According to r2SCAN+rVV10 shifted to the HSE06 gap, CuSiF₆·4H₂O [P2₁/c] has a long-wavelength limit of the optical refractive index n∞ of 1.42, a clamped-ion dielectric permittivity ε(∞) of 2.02, a 589 nm refractive index of 1.43, a long-wavelength refractive-index anisotropy of 0.054, a birefringence (λ = 589 nm) of 0.056 and an Abbe number of 110.
According to r2SCAN+rVV10, Ca₄SbNSe [Cmcm] has an electron band mass of 0.38 m₀.
According to r²SCAN, Pd₃Pt₂Cu₄ [C2/m] has a CIELAB lightness of 84, a CIELAB red-green coordinate a* of 1, a b* of 4 and a chroma (C*ab) of 4.
At the r2SCAN+rVV10 level, boron trifluoride [P2₁/c] shows a C46 of 2.3 GPa.
According to HSE, tricadmium silicate [P4/nmm] has a calculated energy band gap of 2.5 eV.
At the HSE level, NaAt·2H₂O [P1̄] shows a calculated energy band gap of 4.0 eV.
At the r2SCAN+rVV10 level, SnSeS [C2/m] shows a linear pressure coefficient of Eg of -118 meV/GPa, a calculated volumetric deformation potential of the energy gap of 2.81 eV, a calculated rate of change of the minimum vertical gap with the natural logarithm of volume of 2.48 eV and a B of 23.7 GPa.
At the r²SCAN level, Sc₄PdGa [Cm] shows a ρλ figure of merit along the worst transport axis of 63.4 ×10⁻¹⁶ Ω m² and a transport spin polarisation of 9 %.
At the r2SCAN shifted to the HSE06 gap level, CaBeSiO₄ [Cm] shows a long-wavelength limit of the optical refractive index n∞ of 1.63, a clamped-ion dielectric permittivity ε(∞) of 2.66, a 589 nm refractive index of 1.64, a long-wavelength refractive-index anisotropy of 0.022, a birefringence (λ = 589 nm) of 0.023 and an Abbe number of 67.
According to r²SCAN, Pd₇BiP₂ [I4/mmm] has an average Bader volume per Pd atom of 16.5 Å³, an average Bader volume per Bi atom of 19.6 Å³ and an average Bader volume per P atom of 13.0 Å³.
At the r²SCAN level, La₃Zn₂Al [P4/mmm] shows a formation energy from the elements of -0.3 eV/atom.
At the r²SCAN level, dihafnium nitride [R3̄m] shows a plasma energy ħω_p of 3.73 eV, an RMS Fermi velocity of 4.27 ×10⁵ m/s, a resistivity–mean free path product (ρλ) of 17.4 ×10⁻¹⁶ Ω m², a minimum plasma frequency of 2.94 eV, a maximum plasma frequency of 4.07 eV and an electrical resistivity times electron mean free path (ρ·λ) for transport along the best axis of 15.2 ×10⁻¹⁶ Ω m².